First-principles data

At the HSE06 level, K₂NaCl₃ (I4/mmm, #139) (remark: doubtful: it includes the strain energy of another functional's geometry) shows an E_form of -1.98 eV atom⁻¹. At the SevenNet-l3i5 (machine-learned potential) level, Bi₂AuRuO₆ (R3, #146) shows an E_form of -0.80 eV atom⁻¹. According to TPSS, Al₂La₆CO (Fm-3m, #225) (remark: doubtful: it includes the strain energy of another functional's geometry) has an E_form of -0.82 eV atom⁻¹. At the LDA level, SnPbSeTe (R3m, #160) shows an E_form of -0.39 eV atom⁻¹. According to r2SCAN, GaAlNa₂Te₄ (I-42m, #121) has an E_form of -0.77 eV atom⁻¹. At the r2SCAN level, B₇P₂As₃Sb₂ (R3m, #160) shows an E_form of 0.01 eV atom⁻¹. At the MACE-MPA-0 (machine-learned potential) level, PbCa₂Sb₂ (Immm, #71) shows an E_form of -0.66 eV atom⁻¹. At the PBEsol level, Zn₂Si₂SbAs₃ (C2, #5) shows an E_form of -0.10 eV atom⁻¹. According to MACE-MPA-0+D3(BJ) (machine-learned potential), ZnSrAsH (P3m1, #156) has an E_form of -0.77 eV atom⁻¹. At the SG4 level, NbTe₂Cl₂ (C2/m, #12) (remark: doubtful: it includes the strain energy of another functional's geometry) shows an E_form of -0.72 eV atom⁻¹. At the LDA level, ZnAlPSe (R3m) (remark: doubtful: it includes the strain energy of another functional's geometry) shows an E_form of -0.63 eV atom⁻¹. At the r2SCAN level, HfTiCo2W2 (Imm2) shows an E_form of -0.03 eV atom⁻¹. According to r2SCAN+SOC, Al₂ZnGeN₄ (I-42m, #121) has an E_form of -0.97 eV atom⁻¹. According to WC, BaTiN2 (I-42d) (remark: doubtful: it includes the strain energy of another functional's geometry) has an E_form of -1.37 eV atom⁻¹. At the PBEsol level, YFrO₂ (P6₃/mmc, #194) shows an E_form of -2.64 eV atom⁻¹. At the optB86b-vdW level, Ga₃InP₂Sb₂ (R3m, #160) (remark: doubtful: it includes the strain energy of another functional's geometry) shows an E_form of -0.12 eV atom⁻¹.